Simulation summary

formula & space group & functional & ΔH_f [eV atom⁻¹] \\
\hline
MnNiRuZn & No. 99 & r²SCAN & -0.16 \\